Calculated properties

interface between Fe(110) and B-terminated HfB$_2$(0001)
functional: r²SCAN+rVV10
work of separation: 5.48 J/m²
work of adhesion (at most twice the metal's surface energy): 5.48 J/m²
contact angle: 22 degrees
spacing: 1.73 Å

Fm-3m RaF2(110) on I-42d AgAlTe2(101)
functional: r²SCAN+rVV10
work of separation: 0.54 J/m²
shortest distance across: 1.72 Å
interface dipole: -1.60 eV

tetragonal TaAs(001)/tetragonal RuIn$_3$(001) junction
functional: r²SCAN+rVV10
remark: this method failed a lab check: work of separation
work of separation: 1.05 J/m²

hexagonal BaAgSb(10-10)/monoclinic NiWO$_4$(010) junction
functional: r²SCAN+rVV10
work of separation: 0.54 J/m²
shortest distance across: 2.38 Å
interface dipole: -0.66 eV

F-43m SiGe(110) on Pn-3m Ag2O(110)
functional: r²SCAN+rVV10
work of separation: 2.80 J/m²
shortest distance across: 1.60 Å
interface dipole: 0.32 eV

hexagonal La(0001)/trigonal Si$_3$N$_4$(10-10) junction
functional: r²SCAN+rVV10
remark: this method failed a lab check: work of separation
work of separation: 3.27 J/m²

hexagonal Pd$_2$Ge(11-21)/rhombohedral GeTe(11-20) junction
functional: r²SCAN+rVV10
remark: this method failed a lab check: work of separation
work of separation: 1.10 J/m²

body-centered cubic Na(110)/cubic TiPtGe(110) junction
functional: r²SCAN+rVV10
remark: this method failed a lab check: work of separation
work of separation: 1.68 J/m²

Au(001) on Ni2B(112) (CuAl2 structure)
functional: r²SCAN+rVV10
work of separation: 2.95 J/m²
work of adhesion (at most twice the metal's surface energy): 2.79 J/m²
contact angle: 0 degrees
spacing: 1.54 Å

face-centered cubic Pd(100)/triclinic Nb$_2$Se$_9$(001) junction
functional: r²SCAN+rVV10
remark: this method failed a lab check: work of separation
work of separation: 2.08 J/m²

monoclinic Ta$_2$O$_5$(110)/cubic LiBr(100) junction
functional: r²SCAN+rVV10
work of separation: 0.70 J/m²
shortest distance across: 1.96 Å
interface dipole: -0.52 eV

cubic PrH$_2$(110)/ε-Cu$_{15}$Si$_4$(110) junction
functional: r²SCAN+rVV10
work of separation: 2.13 J/m²
shortest distance across: 1.65 Å
contact potential: -2.56 eV